Computed values

formula & space group & system & method & remark & result & experiment \\
\hline
monoclinic hafnium titanium nickel silicide HfTi$_{2}$NiSi$_{4}$ & #6 & - & DFT-PBE & doubtful: the average over energy may be far from the value at the Fermi level itself, and can even change the other way & DOS within ~0.2 eV of E$_{F}$ 0.586 states/eV per atom & - \\
MgIn2O4 & I4/mmm & - & DFT-PBEsol & doubtful & DOS within ~0.2 eV of E$_{F}$ 0.051 states/eV per atom & - \\
tetragonal lanthanum iridium germanide LaIrGe$_{3}$ & #107 & +2% isotropic strain within the (001) plane & DFT (LDA) & - & DOS within ~0.2 eV of E$_{F}$ 0.337 states/eV per atom; energy relative to the unstrained structure 8.945 meV atom⁻¹; average in-plane normal stress (+ tensile, − compressive) 3.628 GPa & - \\
cubic strontium iron osmium oxide Sr$_{2}$FeOsO$_{6}$ & #225 & +3% isotropic strain within the (111) plane & DFT-PBEsol & - & DOS within ~0.2 eV of E$_{F}$ 0.730 states/eV per atom; spin polarisation in the vicinity of the Fermi level 29.97 %; largest local spin magnetic moment μ$_{spin}$ 3.777 μB & - \\
hexagonal intermetallic Co$_{3}$Ag & #187 & at the lattice parameters of Co$_{3}$Pd & DFT-PBE & - & DOS within ~0.2 eV of E$_{F}$ 0.887 states/eV per atom; mean carrier speed at the Fermi energy 3.015 10⁵ m/s; spin polarisation in the vicinity of the Fermi level -62.86 %; largest local spin magnetic moment μ$_{spin}$ 1.652 μB & - \\
tetragonal strontium titanium ruthenium oxide Sr$_{2}$TiRuO$_{6}$ & #87 & - & LAK & - & DOS within ~0.2 eV of E$_{F}$ 0.227 states/eV per atom; spin polarisation in the vicinity of the Fermi level -100 %; largest local spin magnetic moment μ$_{spin}$ 1.424 μB & - \\
tetragonal intermetallic PtCu$_{3}$Al$_{4}$ & #123 & +3% isotropic strain within the (001) plane & DFT-PBE & - & DOS within ~0.2 eV of E$_{F}$ 0.269 states/eV per atom & - \\
SmO & P63/mmc & at 12 GPa & DFT-r2SCAN & - & DOS within ~0.2 eV of E$_{F}$ 0.716 states/eV per atom; mean carrier speed at the Fermi energy 1.094 10⁵ m/s; spin polarisation in the vicinity of the Fermi level 88.16 %; largest local spin magnetic moment μ$_{spin}$ 5.356 μB & - \\
tetragonal zirconium silver zinc carbide ZrAgZnC$_{2}$ & #119 & -0.8% isotropic strain within the (001) plane & revPBE & - & DOS within ~0.2 eV of E$_{F}$ 0.439 states/eV per atom; energy relative to the unstrained structure 1.600 meV atom⁻¹; average in-plane normal stress (+ tensile, − compressive) -1.509 GPa & - \\
orthorhombic GeSi$_{3}$C$_{4}$ & #25 & - & DFT-r2SCAN & - & DOS within ~0.2 eV of E$_{F}$ 0.159 states/eV per atom & - \\
MnP-type PtGe & Pnma & -2.4% biaxial strain in the (001) plane & DFT-PBEsol & - & DOS within ~0.2 eV of E$_{F}$ 0.257 states/eV per atom; energy relative to the unstrained structure 14.38 meV atom⁻¹; average in-plane normal stress (+ tensile, − compressive) -6.061 GPa & - \\
monoclinic titanium platinum silicide TiPt$_{3}$Si$_{4}$ & #6 & +1.5% isotropic strain within the (001) plane & DFT-PBE & doubtful: the average over energy may be far from the value at the Fermi level itself, and can even change the other way & DOS within ~0.2 eV of E$_{F}$ 0.568 states/eV per atom & - \\
cubic intermetallic HfTiW$_{4}$ & #216 & - & optB88-vdW & - & DOS within ~0.2 eV of E$_{F}$ 0.450 states/eV per atom & - \\
orthorhombic hafnium niobium silicide HfNbSi$_{4}$ & #38 & - & DFT-PBEsol & - & DOS within ~0.2 eV of E$_{F}$ 0.442 states/eV per atom & - \\
fcc iron & #225 & - & DFT-r2SCAN & not the ground state & DOS within ~0.2 eV of E$_{F}$ 0.664 states/eV per atom; mean carrier speed at the Fermi energy 4.962 10⁵ m/s; spin polarisation in the vicinity of the Fermi level -65.02 %; largest local spin magnetic moment μ$_{spin}$ 2.846 μB & ordered moment = 0.7 μB (fcc, for Fe, metastable fcc phase) \\
monoclinic tantalum platinum selenide TaPtSe$_{4}$ & #10 & - & r2SCAN+D3(BJ) & - & DOS within ~0.2 eV of E$_{F}$ 0.511 states/eV per atom & - \\